{"formula": "Zn(OH)(H2O)2-SeH + Br2 reaction in water (Zn–Se bond oxidation, cluster model of ZnSe)", "case": "alternative path (not the lowest found) via multi-step oxidation, 3 extra explicit waters, 1 M etchant", "xc": "PBE0-D3(BJ)/SMD//B3LYP-D4", "remark": "this method missed its lab check; rough, as a constrained structure stands in for a saddle; the vibrations don't confirm a saddle; the metal has fewer neighbors than in many solids, so may react far more easily than its film; the metal may hold too few waters; ωB97M-V's barriers on metals are below measured ones", "overall free-energy barrier ΔG‡ (25 °C, largest climb from the reactants or any earlier minimum) [kJ/mol]": 14.7}
{"formula": "acid hydrolysis of the Si–Cl bond in Si(SiH3)3–Cl (a cluster model of halogen-etched silicon) by H3O⁺ in aqueous solution", "case": "no added explicit waters, c(etchant) = 1 mol dm⁻³, adduct-free direct pathway", "xc": "PBE0-D3(BJ)/SMD//B3LYP-D4", "remark": "this method missed its lab check; with so few waters the barrier may be far off", "overall free-energy barrier ΔG‡ (25 °C, largest climb from the reactants or any earlier minimum) [kJ/mol]": 185.2, "lg(k/s⁻¹) per bond from Eyring theory at 25 °C and c(etchant) = 1 mol/L": -19.6}
{"formula": "the aqueous cleavage of the Si-N bond of Si(OH)F2-NHSiH3 (a cluster model of silicon nitride) by HF with HCl", "case": "3 further explicit waters, etchant at 1 mol/L, its parts already together, an alternative to the lowest path found, associative path", "xc": "LC-ωPBE-D3(BJ)/SMD//B3LYP-D4", "remark": "this method missed its lab check; rough, as a constrained structure stands in for a saddle; ωB97M-V's Si-N barriers are far below those from measured etch rates", "overall free-energy barrier ΔG‡ (25 °C, largest climb from the reactants or any earlier minimum) [kJ/mol]": 56.6}
{"formula": "Sn(OH)3-NHSn(OH)3 + H2O reaction (aq, Sn–N cleavage, cluster model of oxidized Sn nitride surface)", "case": "neat H₂O, hydrolytic route, 3 added explicit H₂O", "xc": "ωB97M-V/C-PCM//B3LYP-D4", "remark": "this method missed its lab check; the metal has fewer neighbors than in many solids, so may react far more easily than its film; the metal may hold too few waters; ωB97M-V's barriers on metals are below measured ones; forms with a further bridge, which can be much lower, were left out", "overall free-energy barrier ΔG‡ (25 °C, largest climb from the reactants or any earlier minimum) [kJ/mol]": 71.1, "decadic logarithm of the Eyring–Polanyi rate per bond in s⁻¹ at 25 °C in neat water": 0.3}
{"formula": "OH⁻-induced splitting of GeH2(SiH3)-SiH3 (SiGe model cluster) at its Ge–Si bond under aqueous conditions", "case": "no added explicit waters, c(etchant) = 1 mol dm⁻³, adduct-free direct pathway", "xc": "LC-ωPBE-D3(BJ)/SMD//B3LYP-D4", "remark": "this method missed its lab check; with so few waters the barrier may be far off; ωB97M-V's barriers for Ge and SiGe are far above those from measured etch rates", "overall free-energy barrier ΔG‡ (25 °C, largest climb from the reactants or any earlier minimum) [kJ/mol]": 86.6, "lg(k/s⁻¹) per bond from Eyring theory at 25 °C and c(etchant) = 1 mol/L": -2.4}
{"formula": "F⁻-induced Si-H bond rupture in the SiH(GeH3)2-H cluster of SiGe, with NH4⁺, in water", "case": "3 extra explicit H2O, [preassociated etchant] = 1 M, associative mechanism", "xc": "ωB97M-V/C-PCM//B3LYP-D4", "remark": "this method missed its lab check", "overall free-energy barrier ΔG‡ (25 °C, largest climb from the reactants or any earlier minimum) [kJ/mol]": 99.3, "log10 k (Eyring, per bond, k in s⁻¹, 25 °C, 1 M preassociated etchant)": -4.6}
{"formula": "Si-O bond breaking by aqueous F⁻ etchant in the SiF3-OGa(OH)2(H2O) cluster model of Ga silicate", "case": "3 additional explicit water molecules, 1 M etchant, associative pathway, not the lowest path found", "xc": "PBE0-D3(BJ)/SMD//B3LYP-D4", "remark": "this method missed its lab check; the metal has fewer neighbors than in many solids, so may react far more easily than its film; the metal may hold too few waters; forms with a further bridge, which can be much lower, were left out", "overall free-energy barrier ΔG‡ (25 °C, largest climb from the reactants or any earlier minimum) [kJ/mol]": 37.7}
{"formula": "aqueous-phase rupture of the Ge–N linkage in GeF3-NHGe(OH)3, a molecular model of surface-oxidised germanium nitride, by H2O2 whose O–O bond stays unbroken", "case": "3 additional explicit water molecules, 1 M etchant, associative pathway, not the lowest path found", "xc": "r²SCAN-D4/SMD//B3LYP-D4", "remark": "this method missed its lab check; rough, as a constrained structure stands in for a saddle", "overall free-energy barrier ΔG‡ (25 °C, largest climb from the reactants or any earlier minimum) [kJ/mol]": 49.5}
{"formula": "reaction of HF with SiF3–OSi(OH)3 (model compound for SiO2) that cleaves the Si–O linkage in aqueous solution", "case": "with 2 extra explicit water molecules and 1 M etchant, via an associative route", "xc": "ωB97M-V/SMD//B3LYP-D4", "remark": "this method missed its lab check", "overall free-energy barrier ΔG‡ (25 °C, largest climb from the reactants or any earlier minimum) [kJ/mol]": 38.4, "lg(k/s⁻¹) per bond from Eyring theory at 25 °C and c(etchant) = 1 mol/L": 6.1, "log_10 of the second-order transition-state theory rate constant per bond in M⁻¹ s⁻¹ (25 °C, dilute limit)": 6.1}
{"formula": "aqueous cleavage of the Ge-Si bond of Ge(OH)-Si at a corner of a ten-atom cage cut from silicon and capped with H, as on a (111) face, with Si elsewhere (a cluster model of SiGe) by F⁻", "case": "adduct-free direct pathway, 1 M etchant, 3 added explicit waters", "xc": "ωB97M-V/C-PCM//B3LYP-D4", "remark": "this method missed its lab check; ωB97M-V's barriers for Ge and SiGe are far above those from measured etch rates", "overall free-energy barrier ΔG‡ (25 °C, largest climb from the reactants or any earlier minimum) [kJ/mol]": 145.4, "lg(k/s⁻¹) per bond from Eyring theory at 25 °C and c(etchant) = 1 mol/L": -12.7}
{"formula": "reaction of Si(OSiH3)2(OH)–OH (model compound for SiO2) with H3PO4 and the H3O⁺ ion that cleaves the Si–O linkage in water", "case": "3 extra explicit H2O, [preassociated etchant] = 1 M, associative mechanism", "xc": "PBE0-D3(BJ)/SMD//B3LYP-D4", "remark": "this method missed its lab check", "overall free-energy barrier ΔG‡ (25 °C, largest climb from the reactants or any earlier minimum) [kJ/mol]": 72.7, "log10 k (Eyring, per bond, k in s⁻¹, 25 °C, 1 M preassociated etchant)": 0.1}
{"formula": "Si(GeH3)(OH)2-GeH3 + H2SO5 reaction in water (Si–Ge bond oxidation, cluster model of SiGe)", "case": "stepwise oxidation mechanism, with 3 additional explicit waters, etchant as a preformed complex at 1 M", "xc": "LC-ωPBE-D3(BJ)/SMD//B3LYP-D4", "remark": "this method missed its lab check; ωB97M-V's barriers for Ge and SiGe are far above those from measured etch rates", "overall free-energy barrier ΔG‡ (25 °C, largest climb from the reactants or any earlier minimum) [kJ/mol]": 89.6, "log10 k (Eyring, per bond, k in s⁻¹, 25 °C, 1 M preassociated etchant)": -2.9}
{"formula": "hydrolysis of the Si–O bond in SiF3-OTi(OH)3 (titanium silicate cluster model) by water in aqueous solution", "case": "3 additional explicit water molecules, pure water, associative mechanism", "xc": "ωB97M-V/C-PCM//B3LYP-D4", "remark": "this method missed its lab check; the vibrations don't confirm a saddle; the metal has fewer neighbors than in many solids, so may react far more easily than its film; the metal may hold too few waters; forms with a further bridge, which can be much lower, were left out", "overall free-energy barrier ΔG‡ (25 °C, largest climb from the reactants or any earlier minimum) [kJ/mol]": 51.7, "decadic logarithm of the Eyring–Polanyi rate per bond in s⁻¹ at 25 °C in neat water": 3.7}
{"formula": "breaking of the Ta-O bond in a cluster model of Ta2O5, TaO(OH)2-OTaO(OH)2, on reaction with Cl⁻ in the aqueous phase", "case": "3 additional explicit water molecules, 1 M etchant, alternative to the lowest pathway found, incoming group binds to the metal first", "xc": "ωB97M-V/C-PCM//B3LYP-D4", "remark": "this method missed its lab check; the metal has fewer neighbors than in many solids, so may react far more easily than its film; the metal may hold too few waters; ωB97M-V's barriers on metals are below measured ones; forms with a further bridge, which can be much lower, were left out", "overall free-energy barrier ΔG‡ (25 °C, largest climb from the reactants or any earlier minimum) [kJ/mol]": 77.5}
{"formula": "the aqueous oxidation of the Si-H bond of SiH2(GeH3)-H (a cluster model of SiGe) by ClO⁻", "case": "3 further explicit waters, etchant at 1 mol/L, multistep oxidation", "xc": "r²SCAN-D4/SMD//B3LYP-D4", "remark": "this method missed its lab check; only the oxidant's O transfer was searched, and its Cl transfer may be much faster", "overall free-energy barrier ΔG‡ (25 °C, largest climb from the reactants or any earlier minimum) [kJ/mol]": 42.3, "lg(k/s⁻¹) per bond from Eyring theory at 25 °C and c(etchant) = 1 mol/L": 5.4}
{"formula": "the aqueous cleavage of the Zr-O bond of Zr(OH)3-OZr(OH)3 (a cluster model of ZrO2) by acid hydrolysis with H3O⁺", "case": "3 further explicit waters, etchant at 1 mol/L, hydrolysis", "xc": "ωB97M-V/SMD//B3LYP-D4", "remark": "this method missed its lab check; the metal has fewer neighbors than in many solids, so may react far more easily than its film; the metal may hold too few waters; ωB97M-V's barriers on metals are below measured ones; forms with a further bridge, which can be much lower, were left out", "overall free-energy barrier ΔG‡ (25 °C, largest climb from the reactants or any earlier minimum) [kJ/mol]": 53.5, "lg(k/s⁻¹) per bond from Eyring theory at 25 °C and c(etchant) = 1 mol/L": 3.4}
{"formula": "the aqueous oxidation of the Si-Ge bond of SiH(GeH3)(OH)-GeH3 (a cluster model of SiGe) by ClO⁻", "case": "3 further explicit waters, etchant at 1 mol/L, an alternative to the lowest path found, multistep oxidation", "xc": "r²SCAN-D4/SMD//B3LYP-D4", "remark": "this method missed its lab check; only the oxidant's O transfer was searched, and its Cl transfer may be much faster; ωB97M-V's barriers for Ge and SiGe are far above those from measured etch rates", "overall free-energy barrier ΔG‡ (25 °C, largest climb from the reactants or any earlier minimum) [kJ/mol]": 36.1}
{"formula": "aqueous cleavage of the Si-O bond of Si(SiH3)3-OH (a cluster model of silicon) by water (helped by H3PO4)", "case": "adduct-free direct pathway, 1 M etchant, 3 added explicit waters", "xc": "ωB97M-V/SMD//B3LYP-D4", "remark": "this method missed its lab check", "overall free-energy barrier ΔG‡ (25 °C, largest climb from the reactants or any earlier minimum) [kJ/mol]": 73.2, "lg(k/s⁻¹) per bond from Eyring theory at 25 °C and c(etchant) = 1 mol/L": 0.0, "log_10 of the second-order transition-state theory rate constant per bond in M⁻¹ s⁻¹ (25 °C, dilute limit)": 0.0}
{"formula": "the aqueous cleavage of the Si-Si bond of SiH3-SiH3 (a cluster model of silicon) by OH⁻", "case": "6 further explicit waters, etchant at 1 mol/L, associative path", "xc": "ωB97M-V/C-PCM//B3LYP-D4", "remark": "this method missed its lab check", "overall free-energy barrier ΔG‡ (25 °C, largest climb from the reactants or any earlier minimum) [kJ/mol]": 46.8, "lg(k/s⁻¹) per bond from Eyring theory at 25 °C and c(etchant) = 1 mol/L": 4.6}
{"formula": "the aqueous cleavage of the Ti-N bond of Ti(OH)3-NHTi(OH)3 (a cluster model of the oxidised surface of a nitride of Ti) by NH2OH (by its O)", "case": "3 further explicit waters, etchant at 1 mol/L, a path on which the metal first binds the new group", "xc": "ωB97M-V/SMD//B3LYP-D4", "remark": "this method missed its lab check; rough, as its top isn't a saddle; the metal has fewer neighbors than in many solids, so may react far more easily than its film; the metal may hold too few waters; ωB97M-V's barriers on metals are below measured ones; forms with a further bridge, which can be much lower, were left out", "overall free-energy barrier ΔG‡ (25 °C, largest climb from the reactants or any earlier minimum) [kJ/mol]": 18.5, "lg(k/s⁻¹) per bond from Eyring theory at 25 °C and c(etchant) = 1 mol/L": 9.6}
{"formula": "Si–N bond cleavage by aqueous OH⁻ in the silicon nitride cluster model SiF3-NHSiF3", "case": "with 3 extra explicit water molecules and 1 M etchant, via an associative route", "xc": "ωB97M-V/C-PCM//B3LYP-D4", "remark": "this method missed its lab check; ωB97M-V's Si-N barriers are far below those from measured etch rates", "overall free-energy barrier ΔG‡ (25 °C, largest climb from the reactants or any earlier minimum) [kJ/mol]": 84.6, "lg(k/s⁻¹) per bond from Eyring theory at 25 °C and c(etchant) = 1 mol/L": -2.0}
{"formula": "oxidation of the SiH3-H Si-H bond by H2O2 in F⁻-containing aqueous solution", "case": "3 extra explicit water molecules, etchant 1 M with components pre-complexed, non-lowest alternative, multi-step oxidation", "xc": "PBE0-D3(BJ)/SMD//B3LYP-D4", "remark": "this method missed its lab check", "overall free-energy barrier ΔG‡ (25 °C, largest climb from the reactants or any earlier minimum) [kJ/mol]": 113.9}
{"formula": "aqueous OH⁻ cleavage of the Sn-O bond in Sn(OH)3-OIn(OH)2(H2O), a cluster model of an oxide of In, Ga, Zn or Sn (e.g. IGZO, ITO)", "case": "reactants plus 3 explicit H2O, etchant conc. 1 M, hydrolysis route", "xc": "r²SCAN-D4/SMD//B3LYP-D4", "remark": "this method missed its lab check; the metal has fewer neighbors than in many solids, so may react far more easily than its film; the metal may hold too few waters; ωB97M-V's barriers on metals are below measured ones; forms with a further bridge, which can be much lower, were left out", "overall free-energy barrier ΔG‡ (25 °C, largest climb from the reactants or any earlier minimum) [kJ/mol]": 47.9, "lg(k/s⁻¹) per bond from Eyring theory at 25 °C and c(etchant) = 1 mol/L": 4.4}
{"formula": "aqueous oxidation of the Si-H bond of Si-H on the dimer of a nine-atom cage cut from Si(100) and capped with H (a cluster model of silicon) by H2O2 with HF", "case": "one-step oxidation by 1 molar preassociated etchant with 3 added explicit waters", "xc": "ωB97M-V/SMD//B3LYP-D4", "remark": "this method missed its lab check", "overall free-energy barrier ΔG‡ (25 °C, largest climb from the reactants or any earlier minimum) [kJ/mol]": 138.9, "log10 k (Eyring, per bond, k in s⁻¹, 25 °C, 1 M preassociated etchant)": -11.5}